Simulation summary

We ran r2SCAN+rVV10 on YPSe2S2 (P-1) and found that its effective mass mn* for electrons 16° away from [110] is 0.57 m0, its effective mass mn* for electrons 16° away from [1−10] is 0.68 m0 and its effective mass mn* for electrons 14° away from the c axis is 5.3 m0.
We ran r2SCAN+rVV10 on CmPoCl (Pnma, orthorhombic) and found that its electron effective mass along [010] is 0.64 m0, its electron effective mass along the a axis is 0.72 m0 and its effective electron mass in the c direction is 0.88 m0.
We ran r2SCAN+U on TlBaMoF6 (P-31c) and found that its electron mass m* in the basal (ab) plane is 2.1 m0 and its effective electron mass in the c direction is 0.36 m0.
When InYTe3 (Ama2, orthorhombic) is calculated with r2SCAN+rVV10, the electron effective mass along the a axis is 0.26 m0, the effective electron mass in the c direction is 0.31 m0 and the electron effective mass along [010] is 1.1 m0.
When ZnCaSi3O8 (P-1, triclinic) is calculated with r2SCAN meta-GGA, the effective mass mn* for electrons 9° away from the c axis is 0.47 m0, the effective electron mass at 14° to the a* axis is 0.51 m0 and the effective mass mn* for electrons 26° away from [11−1] is 0.52 m0.
We ran r2SCAN+rVV10 on Ge3SCl4 (Cc, monoclinic) and found that its electron effective mass along [010] is 1.5 m0, its effective electron mass at 10° to the a* axis is 1.7 m0 and its effective mass mn* for electrons 10° away from the c axis is 2.5 m0.
When Cr4BaSb2O12 (I4/m, tetragonal) is calculated with r2SCAN+U, the electron mass m* in the basal (ab) plane is 7.2 m0 and the effective electron mass in the c direction is 2.0 m0.
When SnZnSr2O5 (Cmc21, orthorhombic) is calculated with r2SCAN meta-GGA, the electron effective mass along the a axis is 0.29 m0, the electron effective mass along [010] is 0.35 m0 and the effective electron mass in the c direction is 0.39 m0.
When HfCoCl6 (C2/c, monoclinic) is calculated with r2SCAN+U+rVV10, the electron effective mass along [010] is 6.5 m0 and the electron effective mass along the a axis is 19 m0.
We ran r2SCAN meta-GGA on type-d potassium trifluorocuprate(II) and found that its electron mass m* in the basal (ab) plane is 8.9 m0 and its effective electron mass in the c direction is 1.4 m0.
We ran r2SCAN+rVV10 on InSiSe3 (C2/m, monoclinic) and found that its electron effective mass along [010] is 0.14 m0, its effective mass mn* for electrons 15° away from [101] is 0.56 m0 and its effective mass mn* for electrons 2° away from [10−1] is 1.4 m0.
We ran r2SCAN meta-GGA on MnLa2N3 (Immm, orthorhombic) and found that its effective electron mass in the c direction is 0.63 m0, its electron effective mass along the a axis is 0.76 m0 and its electron effective mass along [010] is 3.3 m0.
We ran r2SCAN+U on MnAuO3 (P21/m) and found that its effective mass mn* for electrons 5° away from [101] is 0.96 m0, its electron effective mass along [010] is 1.4 m0 and its effective mass mn* for electrons 11° away from [10−1] is 7.7 m0.
When PaCrCl6 (C2/m, monoclinic) is calculated with r2SCAN+U+rVV10, the effective mass mn* for electrons 2° away from [101] is 1.1 m0 and the electron effective mass along [010] is 22 m0.
When VTaAlO6 (P42nm, tetragonal) is calculated with r2SCAN+U, the electron mass m* in the basal (ab) plane is 8.7 m0.
When UCsH2Cl8 (P-1, triclinic) is calculated with r2SCAN+rVV10, the effective mass mn* for electrons 6° away from [110] is 6.3 m0, the effective mass mn* for electrons 4° away from the c axis is 16 m0 and the effective mass mn* for electrons 19° away from [1−10] is 48 m0.